DFT results

With G0W0 from r²SCAN (with r²SCAN's spin-orbit coupling added), we obtain for AlSiTe3 [No. 162] a theoretical excess of the least direct gap over the band gap by G0W0 with spin-orbit coupling of 0.17 eV.

Calculations on Pb2K2O3 [No. 199] with G0W0 from r²SCAN (with r²SCAN's spin-orbit coupling added) yield a theoretical excess of the least direct gap over the band gap by G0W0 with spin-orbit coupling of 0.02 eV.